DFT results

[r2SCAN+U] CaFeO2 in P4/mmm: compression modulus = 126 GPa
[r2SCAN+U] monoclinic Li2Mn3AlO8 in C2/m, monoclinic: V/N = 10 Å³ per atom
[r2SCAN+rVV10] trigonal Li2HfBr6 in P-31m, trigonal: net magnetic moment μ = 0.0 μB/atom
[r2SCAN+D4] Sb2OCl8 in C2/m: V/N = 28 Å³ per atom
[DFT (PBE)] monoclinic Ni2Mn3O8 in C2/m, monoclinic: mass density = 5.25 g/cc, ΔE vs. competing phases = 37 meV per atom, cohesive energy = 4.94 eV/atom
[r2SCAN+rVV10] orthorhombic Zr3Rh2IrBi3 in Imm2, orthorhombic: net magnetic moment μ = 0.0 μB/atom
[r2SCAN+rVV10] monoclinic Rb2HgBr4 in P21/m, monoclinic: net magnetic moment μ = 0.0 μB/atom
[DFT (r2SCAN)] orthorhombic Ca(ClO2)2 (calcium chlorite) in Ccce, orthorhombic: net magnetic moment μ = 0.0 μB/atom